First-principles data

low-density amorphous structure of InGaZnO4 at 5.53 grams per cubic centimetre, Zn atom (bonded to 4 O; 3.15 Å from the defect) at an O vacancy (charge 0; the missing O was bonded to 1 In, 1 Ga and 1 Zn; nearest metals Ga at 1.6 Å, In at 1.8 Å, Zn at 1.9 Å, Zn at 3.1 Å and Zn at 3.1 Å); LAK on r2SCAN geometries (remark: such values missed their lab check; a learned potential made the glass; includes a lasting rearrangement of the glass); ⁶⁷Zn quadrupole coupling C_Q (eQV_zz/h): 23.8 MHz
a-In–Ga–Zn–O with cation ratio In:Ga:Zn = 1:3:6, Zn atom (bonded to 5 O; 3.55 Å from the defect) at an O vacancy (charge 0; the missing O was bonded to 1 In, 2 Ga and 1 Zn; nearest metals Ga at 1.6 Å, Ga at 1.7 Å, Zn at 1.8 Å, In at 2.8 Å and Ga at 3.2 Å); LAK on r2SCAN geometries (remark: such values missed their lab check; a learned potential made the glass); ⁶⁷Zn quadrupole coupling C_Q (eQV_zz/h): 24.3 MHz